orthorhombic Rb3AgF4 in Immm was studied in PBEsol, where its volume equals 20.5 Å³/atom.
monoclinic Ag2HfCl2Br4 in C2/m was studied in LDA (remark: doubtful: it includes the strain energy of another functional's geometry), where its formation energy equals -1.18 eV/atom.
trigonal RuCuAl in P-3m1 was studied in HSE06, where its density of states within about 0.2 eV of the Fermi level equals 0.438 states/eV per atom.
monoclinic La2In2Se5S in Cm was studied in vdW-DF3-opt2, where its hole mass (harmonic mean over directions) equals 0.601 m_e.